Simulation summary

When MgTe2Zn [#8] is calculated with PBEsol (remark: doubtful: it includes the strain energy of another functional's geometry), the relative energy taking the Cm atomic ordering with 58% unlike-species pairs as zero is 8.026 meV per atom.